cleavage of the Ge-H bond in GeH(GeH3)2-H (Ge cluster model) by aqueous HF2⁻, 2 further explicit waters, etchant at 1 mol/L, direct path with no adduct | ωB97M-V/SMD//B3LYP-D4 (remark: this method missed its lab check; ωB97M-V's barriers for Ge and SiGe are far above those from measured etch rates) | gas-phase electronic part of the Gibbs energy barrier at 25 °C 55.0 kJ/mol | continuum solvation part of the Gibbs energy barrier at 25 °C 36.4 kJ/mol | zero-point part of the Gibbs energy barrier at 25 °C -3.4 kJ/mol | thermal enthalpy part of the Gibbs energy barrier at 25 °C 5.4 kJ/mol | entropic (-TΔS) part of the Gibbs energy barrier at 25 °C 39.6 kJ/mol
bare NiSi(010), in the setting Pnma, whose b is the shortest axis, Cl atom (bonded to Zr, and to Si of the surface) of intact adsorbed ZrCl4, coverage 0.89 per nm² | r²SCAN+rVV10 (remark: the thin slab distorts; the surface is metastable, as it has a lower form; a bond of the surface opens) | bond length Cl-Zr 2.68 Å | bond length Cl-Si (to the surface) 2.18 Å | height above the adsorbate-free surface's top heavy atom 2.0 Å
amorphous HfO2 surface bearing 6.7 OH groups per nm², reaction O-[C4H12NSi]* + Hf(NMe2)4 → O-Hf(NMe2)3* + [C4H12NSi]NMe2 (Hf(NMe2)4 = tetrakis(dimethylamido)hafnium) at a full inhibitor layer of bis(dimethylamino)dimethylsilane (bound by SiMe2(NMe2)2 + H* → SiC4H12N* + C2H7N; 1.7 per nm²), 1.19 nm² cell, gas at 10 Pa | transition-state theory on ωB97M-V//r²SCAN+rVV10 (remark: not checked against measurements; a higher saddle may lie on the way; an unconfirmed saddle; one patch of a glass that a learned potential made; other bonds change too; with estimated vibrations) | log10 of the rate constant of the reaction from the adsorbed state in s⁻¹ (250 °C) -9.8
underdense amorphous InGaZnO4 of density 5.53 g/cm³, O atom (bonded to 4 In at 2.13 to 2.43 Å), defect-free, quenched sample 3 | HSE06 on r²SCAN geometries (remark: such values missed their lab check; a learned potential made the glass) | quadrupole coupling C_Q of ¹⁷O 3.45 MHz